{"compound": "clean AlN(10-10) slab", "system": "Cl atom (in Cl3Ti; bonded to Ti, and to Al of the surface; Cl-Ti 2.55 Å, Cl-surface Al 2.26 Å) of the adsorbed product of the step TiCl4 → TiCl3* + Cl*, at a coverage of 1.08/nm²", "method": "r2SCAN on r2SCAN+rVV10 geometries", "remark": "the product may have lower forms", "Q_Bader of Cl (ground state) [e]": -0.77, "final-state Bader charge of Cl, including the core-hole charge [e]": -0.03, "adsorbate Bader electron gain in the core-hole state (overstates charge transfer)": 0.21}
{"compound": "α-Al2O3", "system": "chlorine atom occupying an oxygen lattice site complexed with a lanthanum atom occupying an aluminum lattice site, charge +1, atom: Cl with 3 Al at 2.14 to 2.24 Å, 1 La at 2.66 Å and 7 O at 2.68 to 2.76 Å, part of the defect", "method": "r²SCAN", "QTAIM atomic charge of Cl in the ground state [e]": -0.86}